Simulation summary

DFT (r2SCAN) run on monoclinic hafnia, complex formed by C at the O position and C at the O position, charge +1, at a 3-fold site of O, C1 symmetry, atom: one of the defect's two C, with 1 C and 3 Hf as neighbours finished: ωE (stiffest axis, all other atoms clamped) = 1174 cm^-1, ν̃_E (intermediate-stiffness axis, all other atoms fixed) = 567 cm^-1, Einstein-oscillator wavenumber ν̃_E for one atom vibrating along its axis of smallest force constant in an otherwise rigid lattice = 388 cm^-1
DFT (r2SCAN) run on diamond cubic Si (Fd-3m), interstitial C, charge 0, C2v symmetry, atom: the defect's C, with 3 Si as neighbours finished: ωE (stiffest axis, all other atoms clamped) = 863 cm^-1, ν̃_E (intermediate-stiffness axis, all other atoms fixed) = 821 cm^-1, Einstein-oscillator wavenumber ν̃_E for one atom vibrating along its axis of smallest force constant in an otherwise rigid lattice = 193 cm^-1